Calculated properties

## TiAl3 [I4/mmm], substitutional Si impurity at the Ti site, D022 structure
RPBE results
remark: not checked against measurements
formation energy above that of the most favorable Si site, at the Al-rich extreme where the formation energy of a native defect falls to zero: 0.78 eV
formation energy above that of the most favorable Si site, at the Ti-rich extreme where the formation energy of a native defect falls to zero: 3.17 eV
ΔE_f relative to the most stable Si site (midpoint chemical potentials): 1.97 eV

## AlRh [Pm-3m], substitutional Si impurity at the Rh site
DFT (PBEsol) results
remark: not checked against measurements
formation energy above that of the most favorable Si site, at the Rh-rich extreme where the formation energy of a native defect falls to zero: 4.63 eV
formation energy above that of the most favorable Si site, at the Al-rich extreme where the formation energy of a native defect falls to zero: 0.96 eV
ΔE_f relative to the most stable Si site (midpoint chemical potentials): 2.80 eV

## Al3Nb [I4/mmm], Si on Al's site, the 4d Al site, D022 structure
DFT (PBEsol) results
remark: not checked against measurements
formation energy above that of the most favorable Si site, at the Al-rich extreme where the formation energy of a native defect falls to zero: 0.00 eV
formation energy above that of the most favorable Si site, at the Nb-rich extreme where the formation energy of a native defect falls to zero: 0.00 eV
ΔE_f relative to the most stable Si site (midpoint chemical potentials): 0.00 eV

## AlIr [Pm-3m], substitutional Si impurity at the Al site
DFT (PBEsol) results
remark: not checked against measurements
formation energy above that of the most favorable Si site, at the Ir-rich extreme where the formation energy of a native defect falls to zero: 0.00 eV
formation energy above that of the most favorable Si site, at the Al-rich extreme where the formation energy of a native defect falls to zero: 0.00 eV
ΔE_f relative to the most stable Si site (midpoint chemical potentials): 0.00 eV

## ZrAl3 [I4/mmm], substitutional Si impurity at the Al site, the 4c Al site, D023 structure
DFT (r2SCAN) results
remark: not checked against measurements
formation energy above that of the most favorable Si site, at the Al-rich extreme where the formation energy of a native defect falls to zero: 0.05 eV
formation energy above that of the most favorable Si site, at the Zr-rich extreme where the formation energy of a native defect falls to zero: 0.05 eV
ΔE_f relative to the most stable Si site (midpoint chemical potentials): 0.05 eV

## Al3Ni2 [P-3m1], substitutional Si impurity at the Ni site
RPBE results
remark: not checked against measurements
formation energy above that of the most favorable Si site, at the Ni-rich extreme where the formation energy of a native defect falls to zero: 1.43 eV
formation energy above that of the most favorable Si site, at the Al-rich extreme where the formation energy of a native defect falls to zero: 0.00 eV
ΔE_f relative to the most stable Si site (midpoint chemical potentials): 0.68 eV